Calculated properties

monoclinic zirconium dioxide, Ga hopping between interstitial positions, path: the lowest for long-range travel within one plane, charge +3 by GGA-PBEsol (remark: not checked against measurements) → E_mig 2.29 eV
decomposition of surface-bound CHC(O)CH₂O to surface-bound CH₂C(CH)O and oxygen adatom on Cu(111) by harmonic transition-state theory on r2SCAN+rVV10//rev-vdW-DF2 (remark: the same calculation in rev-vdW-DF2 missed its lab check on barriers) → log10 of the forward rate coefficient in s⁻¹ at 200 °C 1.6, log10 of the forward rate coefficient in s⁻¹ at 300 °C 3.6, log10 of the forward rate coefficient in s⁻¹ at 400 °C 5.1, log10 of the reverse reaction rate per site in s⁻¹ at unit coverages and 300 °C 6.4